DFT results

crystal; symmetry; case; method; remark; result
GaAs; -; arsenic-site oxygen next to gallium-site silicon (OAs–SiGa), charge 0, Cs symmetry, atom: the defect's O, with 1 Si and 1 Ga as neighbours; DFT (r2SCAN); -; bond angle θ(Si-O-Ga) 146 degrees
polar orthorhombic Hf0.25Zr0.75O2 (space group 29) with cation-site Sc at 12.5% and compensating O vacancies on 3.12% of the O sublattice; -; stress-free, one quasi-random Zr21Hf7Sc4O62 cell, uniform polarization reversal with the polar and spacer layers swapping roles; r²SCAN+rVV10; -; "volume per cation at the transition state 33.68 Å^3; theoretical VBM–CBM gap (at the transition state) 4.2 eV"
amorphous In-Ga-Zn oxide (In:Ga:Zn = 2:1:3); -; "Zn atom (bonded to 4 O; 3.97 Å from the defect) at an O vacancy holding one H (charge -1; as H on metal; the missing O was bonded to 2 In, 1 Ga and 1 Zn; nearest metals In at 1.8 Å, In at 2.2 Å, Ga at 2.4 Å, Zn at 2.8 Å and Zn at 3.4 Å)"; HSE06 on r²SCAN geometries; "such values missed their lab check; a learned potential made the glass; it may ionize in a larger cell; metals trap two of the electrons, and in HSE06 such forms are almost never as stable as charge +1; includes a lasting rearrangement of the glass"; ⁶⁷Zn quadrupolar coupling constant C_Q -22.1 MHz
β-Ga2O3; C2/m; In on Ga's site next to Si on Ga's site, charge +1, at a 6-fold site of Ga and a 4-fold site of Ga, C1 symmetry, local vibrational mode: the 2nd highest of 4; DFT (r2SCAN); its lab check passed, but had no case like this; "vibrational frequency in the harmonic approximation 903 cm-1; harmonic wavenumber for ²⁸Si → ³⁰Si isotopic substitution at the Si atom of the defect 893 cm-1; harmonic vibrational frequency with ¹⁸O substituted for ¹⁶O at an O site 1.64 Å from the defect Si atom 887 cm-1"